| Compound | Space group | Case | Method | Remark | Result |
|---|---|---|---|---|---|
| Al₂CuNi | R3m | - | LDA | - | density of states within about 0.2 eV of the Fermi level 0.455 states/eV per atom; mean Fermi velocity 5.238 10⁵ m/s |
| GaNiLa | P6₃/mmc | (112̄0) facet, slab thickness = 4.3 Å | HSEsol | doubtful: it includes the strain energy of another functional's geometry | surface energy 1.21 J/m2 |
| Al₅Ni₄Ta | P4/mmm | (1 1 0) facet, slab thickness = 4.0 Å | r²SCAN | - | calculated band gap 0.00 eV |
| IrMnTi₄ | - | thin (110)-oriented layer, around 8 angstroms thick, outermost iridium swapped out for cobalt | HISS | - | density of states within about 0.2 eV of the Fermi level 0.429 states/eV per atom |